Computed values

Within DFT (r2SCAN), Ge6Mn6Na (P6/mmm) is found to have a formation energy of -0.12 eV/atom.

Cr3Fe2O12 (R32) was studied in r²SCAN+U, where its density equals 2.87 g/cm³ and its decomposition energy (negative if stable) equals 44 meV/atom.